Computed values

Crystal	Case	Theory	Remark	Maximum atomic displacement of O relative to its ideal position [Å]
(Sc, W) co-doped rutile TiO$_{2}$ with 2 Sc and 1 W on Ti sites in 16 formula units	lowest-energy configuration found, relaxed to zero stress, space group Cm	r2SCAN+rVV10	not checked against measurements; the rutile cell can't hold a distortion that may lower it	0.16
(B, Ta) co-doped rutile TiO$_{2}$ with 1 B and 1 Ta on Ti sites in 16 formula units	most stable configuration found, fully relaxed cell, P1 symmetry	r2SCAN+rVV10	not checked against measurements; the rutile cell can't hold a distortion that may lower it	0.31